According to PET-OMat-S (machine-learned potential), ordered Sn0.5Ge0.5Se0.25Te0.75 [Cm] (-0.8% strain applied along the [001] axis) has an energy relative to the unstrained structure of 0.172 meV per atom and an axial stress under uniaxial loading (tensile positive) of -0.232 GPa.
At the PBE level, LiInO2 [I41/amd] (-2% uniaxial strain along [001]) shows an energy relative to the unstrained structure of 0.922 meV per atom and an axial stress under uniaxial loading (tensile positive) of -1.319 GPa.
At the LDA level, VFe2Al [Fm-3m] (-1.5% strain applied along the [001] axis) shows an energy relative to the unstrained structure of 3.226 meV per atom and an axial stress under uniaxial loading (tensile positive) of -6.246 GPa.
At the PET-OMat-S (machine-learned potential) level, Ga3Al3N5As [Cm] ((010) plane strained biaxially by -2%) shows an energy relative to the unstrained structure of 9.095 meV per atom and a half-trace of the in-plane stress tensor (compression negative) of -5.471 GPa.
According to PET-OMat-S (machine-learned potential), Na2PdC2 [P-3m1] ((0001) plane strained biaxially by +1.2%) has an energy relative to the unstrained structure of 1.094 meV per atom and a half-trace of the in-plane stress tensor (compression negative) of 0.752 GPa.
At the MACE-MPA-0 (machine-learned potential) level, ordered PbZr0.5Ti0.5O3 [Pmm2] (under biaxial strain of +1% in the (001) plane, other dimensions fixed) (remark: doubtful: it relaxed to a cell whose proportions differ from the given one's by over 8%) shows an energy relative to the unstrained structure of 2.283 meV per atom and a half-trace of the in-plane stress tensor (compression negative) of 2.433 GPa.
According to MACE-MPA-0 (machine-learned potential), ordered Ge0.25Si0.75O2 [C2] (+1.6% strain along [010], no Poisson relaxation) has an energy relative to the unstrained structure of 0.622 meV per atom and an axial stress under uniaxial loading (tensile positive) of 0.800 GPa.
According to EAM (force field), PtAg3 [Pm-3m] ((001) plane strained biaxially by +1.5%) has an energy relative to the unstrained structure of 2.474 meV per atom and a half-trace of the in-plane stress tensor (compression negative) of 1.572 GPa.